Calculated properties

DFT-HSE06 gives substitutional P on the Si site adjacent to a Si monovacancy in alpha-quartz SiO2 (space group P3221, no. 154) (charge 0, spin 1/2, about C1 symmetry, nucleus: P with 4 O at 1.45 to 1.58 Å, part of the defect, 3.87 Å from the atom with the most spin) (remark: the isotropic part lacks core polarization) a principal ³¹P hyperfine value (smallest in size) of -0.62 MHz, a principal ³¹P hyperfine value (middle in size) of -0.73 MHz and a principal ³¹P hyperfine value (largest in size) of 0.94 MHz.